First-principles data

compound	system	functional	remark	log10 of the unblocked reaction probability per gas-surface encounter at 300 °C (no blocking by the layer)
the reaction CH3CH(CH3)OH* → CH3CH(CH2)OH* + H* on Ru(0001) precovered with 2.9 PF3 per nm²	1.02 nm² cell	harmonic transition-state theory on RPBE//rev-vdW-DF2	any barrier to entering the layer is left out; may be too fast, as any rise to the separated fragments isn't counted	-12.4
CH3OH(ads) → CH3O(ads) + H(ads) on Mo(110) at a C6H6 precoverage of 1.7 nm⁻²	1.75 nm² cell	harmonic transition-state theory on optB88-vdW//rev-vdW-DF2	the same calculation in rev-vdW-DF2 missed its lab check on clean surfaces' barriers; any barrier to entering the layer is left out	0.0